Calculated properties

Compound	Space group	Case	Theory	Remark	Result
amorphous In-Zn oxide (In:Zn = 2:1)	-	Zn atom (bonded to 5 O at 2.01 to 2.39 Å), defect-free, quenched sample 4	LAK on r2SCAN geometries	such values missed their lab check; a learned potential made the glass	⁶⁷Zn quadrupolar coupling constant C_Q -10.6 MHz
α-cristobalite SiO2 cut along the (101) plane and hydroxylated to 4.9 Q³ Si–OH groups per nm²	-	etch step (*NH)(*O)2SiF + HF(g) + H2O(g) → (*NH)(*O)SiF2 + *OH + H2O(g) (HF breaking the Si-O back bond, with H2O as the proton's relay; NH in place of one of the site's O neighbours), 1.63 nm² supercell	RPBE//r2SCAN+rVV10	r2SCAN+rVV10 missed its lab check on barriers	activation energy E_a with respect to the adsorbed reactant state 1.65 eV; relative TS energy (separated reactants = 0) 0.89 eV; reverse barrier height measured from the adsorbed product state 0.75 eV
thermal ALD of Ti5Si3 on Si/Ti-terminated Ti5Si3(0001) from Ti(CH3)2Cp2, then SiH2Cl2	-	doses: 10 Pa for 2 s then 100 Pa for 10 s, with 5 s purges	a mean-field microkinetic model on RPBE//rev-vdW-DF2 (worse than guessing on published processes)	this model missed its lab check; the model has no sink for the precursor's carbon, so any that stays limits growth; some by-products' volatility is assumed; etching; that may be false, as this functional puts deposition too far uphill; the amount may depend on the film's assumed reach	net growth per cycle (GPC) of Si at 300 °C -5.6 atoms/nm²; net growth per cycle (GPC) of Ti at 300 °C -9.4 atoms/nm²; net growth per cycle (GPC) of Si at 400 °C -5.6 atoms/nm²; net growth per cycle (GPC) of Ti at 400 °C -9.4 atoms/nm²
amorphous mixed oxide of indium, gallium and zinc in the atomic proportions 4:2:3	-	O atom (neighbours Zn at 1.92 Å (which has 3 O), Ga at 2.10 Å (5 O), In at 2.10 Å (5 O), In at 2.58 Å (6 O); 3.3 Å from the defect) at an O vacancy (charge 0; the missing O was bonded to 1 In, 1 Ga and 1 Zn; nearest metals Ga at 1.5 Å, In at 1.7 Å, Zn at 2.3 Å, In at 3.2 Å and Zn at 3.4 Å)	r2SCAN with a full core hole	such values missed their lab check; a learned potential made the glass	O K-edge XANES onset shift (same atom, with defect minus without) 0.07 eV; centre-of-gravity shift of the O K-edge absorption spectrum with respect to the same atom in the defect-free cell -0.33 eV
4H-carborundum	-	vanadium at the Si position paired with Ga at the Si position, most stable geometry for each charge state	HSE06	not checked against measurements	relaxation volume at charge -1, Fermi level at the top of the valence band 8.3 Å^3; Ω_rel for q = -1 with E_F at the conduction-band minimum 7.9 Å^3; dE_f/dε_∥ ((001) biaxial strain, tension positive, charge state -1, E_F = E_VBM) -223 meV/%; strain sensitivity of the defect formation energy under [100] uniaxial tensile stress, signed minimum over orientations (q = -1, Fermi level at VBM) -93 meV/%; maximum strain derivative of the defect formation energy over orientations, uniaxial tension along [100], charge state -1, Fermi level at the VBM -79 meV/%
Co(0001) (clean surface)	-	surface Co atom (bonded to 9 Co, and to Cl and W of the adsorbate; 0.2 Å above the adsorbate-free surface's top heavy atom; one of 3 alike) beside intact adsorbed WCl5, at a coverage of 1.19/nm²	PBEsol ΔSCF on r2SCAN+rVV10 geometries	its lab check passed, but had no case like this; its calibration, in a metal, may not carry over; about the mean of a spin-split line	E_B(Co 2p3/2) (E_F = 0, calibrated to one experimental line) 778.21 eV
amorphous ternary oxide containing gallium and zinc in a mole ratio of 1 to 2	-	O atom (neighbours Zn at 1.88 Å (which has 4 O), Zn at 1.89 Å (3 O), Zn at 1.91 Å (4 O); 3.21 Å from the defect) at an O vacancy (charge 0; the missing O was bonded to 1 Ga and 3 Zn; nearest metals Zn at 1.6 Å, Zn at 1.7 Å, Ga at 1.8 Å, Zn at 2.3 Å and Zn at 3.5 Å)	r2SCAN	not checked against measurements; a learned potential made the glass; with the core hole its sign may differ	initial-state chemical shift of the O 1s binding energy from its mean in the defect-free film -0.56 eV; O 1s BE shift (initial state only, same atom, defective minus pristine) -0.30 eV
amorphous ternary oxide containing indium and gallium in a mole ratio of 1 to 5	-	O atom (neighbours Ga at 1.86 Å (which has 4 O), Ga at 1.91 Å (5 O), In at 2.14 Å (6 O); 3.73 Å from the defect) at an O vacancy (charge +2; the missing O was bonded to 1 In and 2 Ga; nearest metals Ga at 2.5 Å, In at 2.7 Å, In at 3.4 Å, Ga at 3.6 Å and Ga at 3.7 Å), broadening = 1 eV, energy calibrated to expt. ZnO peak	r2SCAN with a full core hole	such values missed their lab check; a learned potential made the glass; includes a lasting rearrangement of the glass	leading-edge position of the O K-edge XAS at σ_abs = 0.25 Mb 532.15 eV; absorption-weighted mean photon energy ⟨E⟩ at the O K edge from 528 to 548 eV 538.69 eV; O K-edge XAS peak position (1st of 3 peaks) 533.7 eV; O K-edge XAS peak position (peak 2 of 3) 536.3 eV; O K-edge photoabsorption peak location (no. 3 of 3) 539.2 eV
clean m-HfO2(-111)	-	reaction SiH3(NSi2H6) → SiH3* + NSi2H6* (dissociative adsorption), 1.31 nm² surface cell	RPBE//r2SCAN+rVV10	not checked against measurements	E(pre-reaction complex) − E(surface) − E(gas-phase reactant) 0.26 eV; energy of reaction from isolated reactants to product -0.37 eV
Ir(111), with a quarter layer of O in fcc hollows (2×2)	-	surface Ir atom (bonded to 9 Ir, and to C and Co of the adsorbate; 1.1 Å below the adsorbate-free surface's top heavy atom) beside reacted Co(CO)3(NO) (split into C2CoNO3 (on Ir) and CO (on Ir and O)), coverage 0.98 per nm²	r2SCAN+rVV10	other products may be lower	minimum Ir–Ir bond length 2.65 Å; maximum Ir–Ir bond length 2.82 Å; d(Ir–C_ads) 2.05 Å; d(Ir–Co_ads) 2.84 Å
amorphous mixed oxide of indium, gallium and zinc in the atomic proportions 2:3:1	-	O atom (neighbours Ga at 1.76 Å (which has 3 O), In at 2.06 Å (6 O), Zn at 2.17 Å (5 O); 3.11 Å from the defect) at an O vacancy (charge +2; the missing O was bonded to 2 In and 2 Ga; nearest metals Ga at 2.4 Å, In at 2.5 Å, Ga at 2.6 Å, In at 2.9 Å and In at 3.6 Å)	r2SCAN	not checked against measurements; a learned potential made the glass; without the cell's charged background, about 0.2 eV higher per unit of positive charge; with the core hole its sign may differ	initial-state chemical shift of the O 1s binding energy from its mean in the defect-free film 0.16 eV; O 1s BE shift (initial state only, same atom, defective minus pristine) 0.64 eV
Mg-for-Si substitution at the (211) twin boundary in C11b WSi2	-	Si substitutional site, 1.2 Å off the boundary plane, 1 solute/0.85 nm²	r2SCAN	not checked against measurements	energy of the segregated solute minus that of the solute on a substitutional site in bulk WSi2 -0.06 eV
sphalerite zinc monoselenide	-	V_Se, net magnetization 0 μB (q = +2), 1 μB (q = +1)	r2SCAN	one charge is never the lowest (negative U); such values missed their lab check	reorganisation energy λ for q = +2, starting at the q = +1 equilibrium geometry 1.02 eV
a single Co adatom on one layer of pseudomorphic Cu on Mo(110)	-	-	RPBE	not checked against measurements; a lower route may have been missed; a lower site may have been missed; the adatom is metastable, as it's lower once it enters or rearranges the surface; it may sink or react before it hops; it's partly embedded in the top layer; the added element's arrangement is assumed	E_d (hopping, easiest direction) 0.546 eV
the reaction H2* → 2 H* on Ru(0001) precovered with 1.3 cymene per nm²	-	1.59 nm² cell, cymene: p-cymene	harmonic transition-state theory on rev-vdW-DF2	this method missed its lab check on clean surfaces' barriers; any barrier to entering the layer is left out	log10 γ (reaction probability per gas-phase collision with the surface, no blocking by the layer, 300 °C) 0.0
divanadium nitride	P-31m, trigonal	vacancy-assisted Rh migration, at a V lattice site with a paired V vacancy, rich limits bounded by the pure elements or by spontaneously forming vacancies, no competing compounds included	optB86b-vdW on r2SCAN geometries	the same calculation in r2SCAN missed its lab check; diffusion in real samples may be far faster	activation energy of diffusion with equilibrium vacancies, V-rich 5.11 eV; activation energy of diffusion with equilibrium vacancies, N-rich 3.47 eV